DFT results

free-standing wz-ZnO(0001) (bulk space group P6_3mc, thickness of 7 cation layers), 2×2 cell, with 2 × (OH⁻ added on the positive face and H⁺ added on the negative face), doped with 1 Be for Zn per 36 Å² cell, dopants in the outermost cation layer at the polarization's positive face / PBEsol on r²SCAN+rVV10 geometries (remark: the same calculation in r2SCAN+rVV10 missed its lab check) / segregation energy from the film's middle (negative if favorable) -0.161 eV per Be
a free-standing (101) film of 6 cation layers cut from tetragonal (P42/nmc) Hf0.5Zr0.5O2, indexed on a 3.6 × 3.6 × 5.2 Å cell, Hf and Zr in alternate planes, bare, doped with 1 Be for Hf and 1 O vacancy per 45 Å² cell, dopants in the second cation layer / LDA on r²SCAN+rVV10 geometries (remark: the same calculation in r2SCAN+rVV10 missed its lab check; the doped film is only metastable; the doped film is only metastable with the dopants in the middle; includes a rearrangement of a face with the dopants in the middle) / segregation energy from the film's middle (negative if favorable) -1.131 eV per Be